[r2SCAN meta-GGA] GaAl7As8 (space group P-4m2), +2% biaxial strain in the (001) plane: relative change in the (001) interplanar spacing = -1.923 %
[PBE+U+D3(BJ)-ATM] ZrGeO4 (space group P4/nbm, no. 125): minimum optical phonon frequency ω_min at the Γ point (imaginary modes negative) = 137.8 cm⁻¹